WC predicts that MgCdZn3Se5 (space group R3m) (remark: doubtful: it includes the strain energy of another functional's geometry) has an E_form of -0.73 eV per atom.